Simulation summary

atomic F adsorbed on hydroxylated rutile SnO2(110), with 4.7 terminal OH and 4.7 bridging OH per nm², coverage of 0.78 nm⁻² by r2SCAN+rVV10 (remark: not checked against measurements; depends on the slab's thickness; at best metastable, as a reacted form is lower in r2SCAN+rVV10) → E_slab+ads − E_slab − E_ads,free -1.27 eV, adsorption energy with respect to 1/2 F2(g) -0.41 eV